compound	space group	system	method	result
NaMg2InS4	I-42m	-	PET-OMAD-S (machine-learned potential)	elastic constant C44 20.52 GPa; highest zone-centre vibration of the computed cell 333.4 cm⁻¹; Poisson's ratio (Hill average) 0.371; longitudinal speed of sound in a polycrystal 4.895 km/s; transverse speed of sound in a polycrystal 2.218 km/s; elastic Debye temperature 256.8 K
La2NiZn	Amm2	-1.5% biaxial strain in the (001) plane	AM05	volume 23 Å³ per atom
rhombohedral Ca₂Ag₃Au	R-3m	-	AM05	density of states within about 0.2 eV of the Fermi level 0.619 states/eV per atom
hexagonal CaCdAsH	P6₃mc	same cell size and shape as CaCdPH	hybrid DFT (HSE06)	calculated band gap 1.7 eV
trigonal In₆P₃NSb₂	P3m1	-	hybrid DFT (HSE06)	density of states within about 0.4 eV of the Fermi level 0.073 states/eV per atom
trigonal Ge₂Bi₂O₅	P-3m1	-	DFT (LDA)	volume 15 Å³ per atom
InGaAlBN4	I-4	-	rev-vdW-DF2	formation energy -0.6 eV per atom
monoclinic LiAg₂La₃O₆	C2/m	-	DFT (r2SCAN)	calculated smallest direct gap 3.498 eV